Simulation summary

interstitial O at the coincidence interface of Si-terminated NiSi2(111) with Ta-terminated WC-type TaN(0001), one solute atom per 0.88 nm², matched at 7:12 surface cells, rotated by 10.9°, TaN strained by -1% and -1%
functional: r2SCAN
remark: not checked against measurements; an idealized interface, with no sites tried inside the TaN; the host has moments that may be an artifact; the conductor would break within itself first
free-surface segregation energy from an interstitial site in bulk NiSi2 (negative if bound) (solute on the TaN fracture surface): -4.64 eV